First-principles data

[r²SCAN] Ir2RhCu (#99): volume = 13.5 Å³/atom
[rVV10] ZrSn2S3Se3 (#156): lowest optical phonon at the zone centre (negative if imaginary) = 20.08 cm⁻¹
[GGA-PBEsol] HfZr2SiC4 (#156): volume = 14.5 Å³/atom
[r²SCAN] SnTaNbO6 (#8) (remark: without LO-TO splitting): top optical phonon = 851 cm-1
[HSE] SrMg2Bi2 (#69): lattice constant a = 6.445 Å, lattice constant b = 6.448 Å, lattice constant c = 14.92 Å, density = 5.936 g/cm³, mean distance to the nearest neighbour = 3.105 Å, mean distance from Bi to its 4 nearest neighbours = 2.952 Å
[GGA-PBEsol] SiGeO4 (#1), under 6 GPa: calculated band gap = 4.34 eV
[GGA-PBEsol] CsVOBrCl3 (#1), under biaxial strain of +2% in the (100) plane: lowest optical phonon at the zone centre (negative if imaginary) = 35.76 cm⁻¹
[r²SCAN] LaSnSbS6 (#149): hole mass (harmonic mean over directions) = 1.463 m_e
[GGA-PBEsol] RbKNaAs (#186): elastic constant C33 = 21.97 GPa, elastic constant C44 = 9.17 GPa, Poisson's ratio (Hill average) = 0.248, longitudinal speed of sound in a polycrystal = 3.214 km/s, transverse speed of sound in a polycrystal = 1.860 km/s, elastic Debye temperature = 190.7 K
[GGA-PBEsol] Cs2NbO3F (#107), at the lattice parameters of Rb2NbO3F: lowest optical phonon at the zone centre (negative if imaginary) = -42.95 cm⁻¹, mean electronic relative permittivity = 4.380, long-wavelength refractive index (mean over directions) = 2.093, birefringence (extraordinary less ordinary index) = -0.268
[vdW-DF-C09] LaAuZn2 (#160): volume = 20.7 Å³/atom
[HSE] C15 NbCr2, +1.6% uniaxial deformation along [001]: calculated band gap = 0.00 eV
[GGA-PBEsol] BaNi2Ge2O7 (#139) (remark: not the ground state): energy of formation = -1.51 eV/atom
[HSE] Cd3ZnTe4 (R3m): calculated smallest direct gap = 1.544 eV
[AFQMC] AlO (#44): cohesive energy = 5.813 eV/atom
[WC] antifluorite Mg2Si, ε_biax = +3% in the (110) plane, all other strains zero (remark: doubtful: the gap is so narrow that the bands may be crossed or inverted): calculated smallest direct gap = 1.381 eV; vs expt.: unstrained Mg2Si (Fm-3m): smallest direct gap 2.17 eV